Compound, Case, Functional, Remark, Quadrupole coupling C_Q of ⁷¹Ga [MHz]
amorphous InGaZnO4, "Ga atom (bonded to 4 O at 1.79 to 1.88 Å), defect-free, quenched sample 5", LAK on r²SCAN geometries, such values missed their lab check; a learned potential made the glass, 19.1